formula; symmetry; case; theory; remark; result
rhombohedral CaSb; R3m, rhombohedral; -; r2SCAN meta-GGA; -; "lattice constant a 4.886 Å; lattice constant c 19.20 Å; density 4.061 g/cm³; mean distance to the nearest neighbour 3.077 Å; shortest distance between two atoms 2.962 Å"
tetragonal AlGa2Zr; I-4m2, tetragonal; (1 0 0) surface, d_slab = 5.8 Å; r2SCAN meta-GGA; -; "mean distance to the nearest neighbour 2.673 Å; distance between the film's outermost nuclei 4.016 Å; shortest distance between two atoms 2.612 Å"
monoclinic Au3YCa2; C2/m, monoclinic; hafnium dopant on an yttrium site (HfY), 1 out of 4; r2SCAN+SOC; -; density of states within about 0.4 eV of the Fermi level 0.520 states/eV per atom
Rh5Ta4; -; (100)-oriented film, parent-cubic {110} orientation, with a thickness of about 8 Å; r2SCAN meta-GGA; -; density of states within about 0.2 eV of the Fermi level 0.812 states/eV per atom
tetragonal InPd2Th2; P4/mbm, tetragonal; (1 0 0) surface, d_slab = 7.8 Å; HSE03; doubtful: it includes the strain energy of another functional's geometry; surface energy 1.5 J/m2
cubic PtIrSi; F-43m, cubic; (1 1 0) surface, d_slab = 9.9 Å; DFT (PBEsol); -; work function 5.1 eV
tetragonal NbHfAlO6; P42nm, tetragonal; nitrogen dopant on an oxygen site (NO) (site 1 of 3), doped with 8.33% nitrogen; PBEsol+SOC; -; "net spin moment of the cell 0.999 μB; largest spin moment on one atom 0.524 μB; largest orbital moment on one atom, in size 0.001 μB"
rhombohedral NbTa2TiC3; R3m, rhombohedral; -; BLYP; -; density of states within about 0.4 eV of the Fermi level 0.479 states/eV per atom
hexagonal Sn3Pd2RuMg3; P-62m, hexagonal; bismuth dopant on a tin site (BiSn), 1 out of 9; PET-MAD-S 1.6 (machine-learned potential); -; substitution energy 0.6 eV
tetragonal CuKCs4O2Se; P4/mmm, tetragonal; bromine dopant on a selenium site (BrSe), 1 out of 4; mBEEF; doubtful: it includes the strain energy of another functional's geometry; substitution energy 0.1 eV
rhombohedral In2MnGeO6; R3, rhombohedral; neutral antisite indium on the manganese sublattice (InMn), calculated in a cell of 40 atoms; HISS; doubtful: the moment doesn't fit the electron count, so bands are partly filled on this k-mesh; "calculated widest gap near the Fermi level 2.499 eV; calculated gap between filled and empty levels 0.000 eV; net spin moment of the cell 15 μB; largest spin moment on one atom 4.358 μB"
tetragonal AlZn2AgSe4; I-42m, tetragonal; nickel dopant on an aluminum site (NiAl), 1 out of 5; DFT (PBEsol); -; substitution energy 2.7 eV